With GGA-PBEsol, we obtain for Fe4CoNi15 (space group P4/mmm) a bulk modulus of 225 GPa.

With PET-OMAD-S (machine-learned potential), we obtain for Rb2CdSnTe4 (space group I-42m) a shear modulus (Hill average) of 9.87 GPa, a Young's modulus (Hill average) of 24.43 GPa, an elastic constant C11 of 28.16 GPa, an elastic constant C12 of 7.94 GPa, an elastic constant C13 of 7.09 GPa and an elastic constant C33 of 40.83 GPa.

Calculations on Mg2HgO3 (space group C2/m) with LDA (remark: doubtful: it includes the strain energy of another functional's geometry) yield an energy of mixing from HgO and MgO in the P3221 structure of 112.9 meV/atom.

With HISS, we obtain for Ba2V3O9 (space group P2_1) a calculated widest gap near the Fermi level of 4.134 eV, a calculated gap between filled and empty levels of 4.134 eV and a largest spin moment on one atom of 0.785 μB.

With HSE06, we obtain for Sc3RhGaAl2Sn2 (space group Amm2) a density of states within about 0.4 eV of the Fermi level of 0.273 states/eV per atom.

Calculations on a neutral Nb monovacancy (site 4 of 6) in Nb8AsP7 (space group Amm2) (supercell of 32 atoms) with r²SCAN yield a mean outward shift of the defect site's first shell of neighbours of -0.002 Å and a largest shift of a host atom of 0.103 Å.

With r²SCAN, we obtain for the Ti3CuGa3 (001) surface (space group C2/m) (film thickness 13.4 Å) a density of states within about 0.2 eV of the Fermi level of 0.682 states/eV per atom.

Calculations on the (110) surface of K2LiInAs2 (space group Cmce) (9.9 Å film) with HSE12s yield a calculated smallest direct gap of 1.347 eV.

With r²SCAN, we obtain for a neutral Y vacancy (14-fold site) in Y3Si (space group Pnma) (32-atom cell, Y-rich) a formation energy of 2.73 eV.

With r²SCAN, we obtain for a substitutional P impurity at the S site (next to 4 Cd) in Cd3HgS2Te2 (space group R3m) (sublattice concentration 1/8) a lattice constant a of 4.365 Å, a lattice constant c of 43.73 Å, a mean distance from the doped site to its 4 nearest neighbours of 2.502 Å and a change in volume per atom of -0.408 %.

With HISS, we obtain for the Ag2Ga2SSe3 (100) surface (space group C2) (film thickness 16.3 Å) an electron affinity of 4.64 eV.

With HSE06, we obtain for the Cd4S3Se (010) surface (space group Pmn2_1) (film thickness 14.4 Å) a calculated smallest direct gap of 2.147 eV.